Simulation summary

formula & space group & functional & result \\
\hline
Na$_2$RuNbO$_6$ & P2$_1$/c, No. 14 & DFT (r2SCAN) & mean Bader atomic volume of sodium 7.9 Å³; mean Bader atomic volume of ruthenium 9.6 Å³; mean Bader atomic volume of niobium 8.9 Å³; mean Bader atomic volume of oxygen 13.1 Å³ \\
monoclinic MnWO4 & P2/c, no. 13 & r2SCAN+U & mean Bader atomic volume of manganese 9.7 Å³; mean Bader atomic volume of tungsten 8.9 Å³; mean Bader atomic volume of oxygen 12.7 Å³ \\
Tl$_2$AuSbBr$_6$ & P1, No. 1 & r2SCAN+rVV10 & mean Bader atomic volume of thallium 33.0 Å³; mean Bader atomic volume of gold 26.2 Å³; mean Bader atomic volume of antimony 20.6 Å³; mean Bader atomic volume of bromine 36.0 Å³ \\
Co$_2$B (dicobalt boride) & Pnma, No. 62 & DFT (r2SCAN) & mean Bader atomic volume of cobalt 9.3 Å³; mean Bader atomic volume of boron 7.4 Å³ \\
K$_2$BrClF$_8$ & Immm, No. 71 & DFT (r2SCAN) & mean Bader atomic volume of potassium 20.1 Å³; mean Bader atomic volume of bromine 18.8 Å³; mean Bader atomic volume of chlorine 12.5 Å³; mean Bader atomic volume of fluorine 14.8 Å³ \\
InTi$_3$S$_6$ & R$\bar{3}$, No. 148 & DFT (r2SCAN) & mean Bader atomic volume of indium 31.4 Å³; mean Bader atomic volume of titanium 8.9 Å³; mean Bader atomic volume of sulfur 27.0 Å³ \\
Zr2AlSb3 & P-4m2 & DFT (r2SCAN) & mean Bader atomic volume of zirconium 15.8 Å³; mean Bader atomic volume of aluminum 15.0 Å³; mean Bader atomic volume of antimony 29.9 Å³ \\
CsLiThTe$_3$ & Cmcm, No. 63 & r2SCAN+rVV10 & mean Bader atomic volume of cesium 39.7 Å³; mean Bader atomic volume of lithium 3.9 Å³; mean Bader atomic volume of thorium 24.1 Å³; mean Bader atomic volume of tellurium 51.9 Å³ \\